Simulation summary

Pca2₁ Hf0.5Zr0.5O2 with 6.25% Sb on cation sites, compensated by vacancies on 1.56% of O sites, stress-free, one quasi-random Hf15Zr15Sb2O63 cell; r2SCAN+rVV10; CN_eff(Sb): 5.0; mean Sb bond length: 2.169 Å; CN_eff(Hf): 6.7; mean Hf bond length: 2.129 Å; CN_eff(Zr): 6.6; mean Zr bond length: 2.144 Å
antipolar Pbca phase of Hf0.5Zr0.5O2 with Sb substituted on 12.5% of the cation sites and 3.12% of the O sites vacant for charge compensation, stress-free, one quasi-random Hf14Zr14Sb4O62 cell; r2SCAN+rVV10; CN_eff(Sb): 4.8; mean Sb bond length: 2.160 Å; CN_eff(Hf): 6.6; mean Hf bond length: 2.128 Å; CN_eff(Zr): 6.7; mean Zr bond length: 2.146 Å
rutile TiO2 with 1 Ti replaced by Al and 1 by Sb in a supercell of 8 formula units, lowest arrangement found, stress-free, space group Imm2; r2SCAN+rVV10 (remark: not checked against measurements); CN_eff(Sb): 6; largest antimony shift from the ideal position: 0.02 Å; mean aluminum–ligand distance: 1.919 Å; smallest nearest-neighbor distance around Al: 1.897 Å; CN_eff(Al): 6; largest aluminum shift from the ideal position: 0.02 Å
ZrO2 with the monoclinic P21/c structure, Sb acceptors on 6.25% of the cation sublattice, O-site vacancies (1.56%) providing charge compensation, stress-free, one quasi-random Zr30Sb2O63 cell; r2SCAN+rVV10; CN_eff(Sb): 4.6; mean Sb bond length: 2.147 Å; CN_eff(Zr): 6.7; mean Zr bond length: 2.142 Å; CN_eff(O): 3.4; mean O bond length: 2.143 Å
rutile TiO2 with 1 Ti replaced by Y and 1 by Sb in a supercell of 8 formula units, lowest arrangement found, stress-free, space group C2/m; r2SCAN+rVV10 (remark: not checked against measurements); CN_eff(Sb): 5.9; largest antimony shift from the ideal position: 0.00 Å; mean yttrium–ligand distance: 2.197 Å; smallest nearest-neighbor distance around Y: 2.160 Å; CN_eff(Y): 6; largest yttrium shift from the ideal position: 0.00 Å
rutile TiO2 with 1 Ti replaced by Al and 1 by Sb in a supercell of 16 formula units, lowest arrangement found, stress-free, space group Fmm2; r2SCAN+rVV10 (remark: not checked against measurements); CN_eff(Sb): 6; largest antimony shift from the ideal position: 0.00 Å; mean aluminum–ligand distance: 1.915 Å; smallest nearest-neighbor distance around Al: 1.895 Å; CN_eff(Al): 6; largest aluminum shift from the ideal position: 0.02 Å